Computed values

Within DFT-PBEsol, Ir3Co4 (R3m) (uniaxial [1-100] strain of -1%) is found to have an a-axis length of 2.604 angstrom, a c of 43.38 angstrom, a volumetric mass density of 15.78 g/cm3, an average distance from each atom to its closest neighbor of 2.509 angstrom, a smallest first-neighbour distance of cobalt of 2.435 angstrom and a maximum first-shell Co–neighbour separation r_max of 2.630 angstrom.